compound & space group & method & remark & result \\
\hline
Ho3ScO6 & Ia-3 & a search for surface states (r²SCAN) & 4f levels left out & computed total extent of surface states into the band gap 0.68 eV; computed intrusion of filled surface bands into the bulk gap 0.45 eV; computed energy depth to which empty surface states extend into the bandgap 0.23 eV \\
alpha-hafnium(11-21) & - & r²SCAN+rVV10 & - & surface energy per unit area 2.3 J/m2 \\
C11b TaNi2(110) & - & r²SCAN & - & F adsorption energy (r2SCAN) -1.941 eV \\
CsMn(SCN)3 & P21/c & r²SCAN+rVV10 & - & density 2.54 g/cm³; decomposition energy (negative if stable) 186 meV/atom; cohesive energy (E_coh) 4.92 eV per atom \\
SrAl(HAsO4)(AsO4)·2H2O & P21 & HSE & - & computed minimum direct band gap 5.86 eV \\
ScZr2In & P4/mmm & r²SCAN & - & formation energy -0.3 eV per atom \\
ilmenite cadmium titanate(0001) & R-3 & band alignment (HSE06, as a correction to r²SCAN+rVV10) & about 1.0 eV less on a face of like energy & electron injection barrier from CdTe at the most stable face (HSE06) 2.18 eV \\
BaNi4Sn12 & Im-3 & r²SCAN & - & formation energy -0.2 eV per atom \\
CeNi & Cmcm & r²SCAN+rVV10 & - & volume per atom 20 Å3/atom \\
Ta2V3Ge & P63/mmc & r²SCAN+rVV10 & - & volume per atom 15 Å3/atom \\
MgCdSi2As4 & I-4 & r²SCAN & - & total magnetic moment per atom 0.0 μB/atom \\
Ag2CdSnSe2S2 & Pc & r²SCAN+rVV10 & - & volume per atom 26 Å3/atom \\
Pr3Re2O10 & C2/m & r²SCAN+rVV10 & 4f moments left out & max. atomic moment 0.16 Bohr magnetons; J_s 0.00 T; E(lowest non-FM order) − E(FM) -5 meV per magnetic atom \\
yttrium oxytelluride & I4/mmm & r²SCAN & - & total magnetic moment per atom 0.0 μB/atom \\
Cr3CN & Cmcm & r²SCAN & - & formation energy -0.2 eV per atom \\
BaV8O16 & P-1 & r²SCAN+U & - & free energy of adsorption ΔG_ads of OH 0.23 eV; O₂ evolution overvoltage 1.27 V; reaction Gibbs energy ΔG of the OH-to-O step 0.72 eV; unsigned offset of the step free energy ΔG(OH → O) from 1.6 eV 0.88 eV \\
Gd3ScO & Pm-3m & r²SCAN & - & shear modulus 35 GPa; E 88 GPa \\
Rh2HfAl(112) & I4/mmm & r²SCAN & - & workfunction 4.4 eV \\
chalcopyrite silver indium telluride(102) & - & r²SCAN+rVV10 & - & surface energy per unit area 0.4 J/m2 \\
La4Bi2Te & P4/mmm & r²SCAN+rVV10 & - & volume per atom 39 Å3/atom \\
Ca3Bi2O(130) & Cmcm & r²SCAN & - & surface energy per unit area 0.6 J/m2 \\
La4ReSi5O18 & P1 & r²SCAN & the magnetic order is undecided & total magnetic moment per atom 0.0 μB/atom \\
BaSbO2Cl(130) & Cmcm & band alignment in G0W0 (on r²SCAN's bands) & about 0.8 eV more on a face of like energy & IP (G0W0) 6.35 eV; electron affinity χ of the lowest-energy surface from G_0W_0 1.45 eV \\
Ca2YNbO6 & P21/c & r²SCAN & - & formation energy -3.4 eV per atom \\